First-principles data

When Ga2As2Te5 (P-3m1) is calculated with r²SCAN, the width of the hyperbolic range of photon energy is 0.00 eV, the chroma C* is 3, the lightness L* is 86, the redness a* is 2, the yellowness b* is -2 and the least plasma energy over polarisations is 2.78 eV. When PrSn2 (Cmmm) is calculated with r²SCAN, the width of the hyperbolic range of photon energy is 0.00 eV, the chroma C* is 3, the lightness L* is 78, the redness a* is 2, the yellowness b* is 2 and the least plasma energy over polarisations is 2.72 eV. When TaWSi4 (P4/mmm) is calculated with r²SCAN, the width of the hyperbolic range of photon energy is 0.00 eV, the chroma C* is 5, the lightness L* is 74.4, the redness a* is -4, the yellowness b* is -3 and the least plasma energy over polarisations is 2.47 eV. We ran r²SCAN on WMo2 (Fmmm) and found that its width of the hyperbolic range of photon energy is 0.00 eV, its chroma C* is 1, its lightness L* is 80.7, its redness a* is 1, its yellowness b* is 0.0 and its least plasma energy over polarisations is 7.59 eV. When Sm3Hg8 (R-3m) is calculated with r2SCAN+rVV10, the width of the hyperbolic range of photon energy is 0.00 eV, the chroma C* is 2, the lightness L* is 82, the redness a* is 0.00, the yellowness b* is 2 and the least plasma energy over polarisations is 2.78 eV. When La11Mg9Co4 (Cmmm) is calculated with r²SCAN, the width of the hyperbolic range of photon energy is 0.00 eV, the chroma C* is 4, the lightness L* is 80.8, the redness a* is -1, the yellowness b* is 3 and the least plasma energy over polarisations is 1.65 eV. When Fe5Ge2B (I4/mcm) is calculated with r²SCAN, the width of the hyperbolic range of photon energy is 0.00 eV, the chroma C* is 5, the lightness L* is 79, the redness a* is 1, the yellowness b* is 5 and the least plasma energy over polarisations is 2.82 eV. We ran r²SCAN on Zr9Cr4Fe (P63/mmc) and found that its width of the hyperbolic range of photon energy is 0.00 eV, its chroma C* is 4, its lightness L* is 79.8, its redness a* is 1, its yellowness b* is 4 and its least plasma energy over polarisations is 1.50 eV. When Ho3Pd2Ga9 (Immm) is calculated with r²SCAN, the width of the hyperbolic range of photon energy is 0.00 eV, the chroma C* is 3, the lightness L* is 83, the redness a* is 0.00, the yellowness b* is 2.8 and the least plasma energy over polarisations is 2.70 eV. When MgZrBi (P4/nmm) is calculated with r²SCAN, the width of the hyperbolic range of photon energy is 0.34 eV, the chroma C* is 4, the lightness L* is 75.2, the redness a* is 1, the yellowness b* is -3 and the least plasma energy over polarisations is 0.67 eV. We ran r²SCAN on CaCu2In (Pmma) and found that its width of the hyperbolic range of photon energy is 0.00 eV, its chroma C* is 8, its lightness L* is 84.3, its redness a* is 0.00, its yellowness b* is 8 and its least plasma energy over polarisations is 4.82 eV. When Sc3Te4 (R3m) is calculated with r²SCAN, the width of the hyperbolic range of photon energy is 0.24 eV, the chroma C* is 5, the lightness L* is 68, the redness a* is -4, the yellowness b* is -2 and the least plasma energy over polarisations is 0.20 eV. We ran r²SCAN on SrNiIn4 (Cmcm) and found that its width of the hyperbolic range of photon energy is 0.00 eV, its chroma C* is 3, its lightness L* is 84.4, its redness a* is 1, its yellowness b* is 3 and its least plasma energy over polarisations is 4.03 eV. We ran r²SCAN on Ti3Tc (Immm) and found that its width of the hyperbolic range of photon energy is 0.00 eV, its chroma C* is 2, its lightness L* is 77.5, its redness a* is 1, its yellowness b* is -2 and its least plasma energy over polarisations is 3.56 eV. We ran r²SCAN on MgRh6As4 (P-6m2) and found that its width of the hyperbolic range of photon energy is 0.00 eV, its chroma C* is 3, its lightness L* is 74, its redness a* is 1, its yellowness b* is -2 and its least plasma energy over polarisations is 2.79 eV. We ran r²SCAN on Li2MgIn (Fm-3m) and found that its width of the hyperbolic range of photon energy is 0.00 eV, its chroma C* is 11, its lightness L* is 86, its redness a* is -9, its yellowness b* is -6 and its least plasma energy over polarisations is 6.72 eV.